(3-aminopropyl)triethoxysilane adsorbed on bare Ru(0001), coverage 0.63 per nm², intact by vdW-DF2 => min. d(N–Ru), adsorbate N to surface Ru 2.33 Å
tBuNH2 adsorbed on bare RuAl(110), coverage 1.00 per nm², intact by rev-vdW-DF2 => min. d(N–Ru), adsorbate N to surface Ru 2.27 Å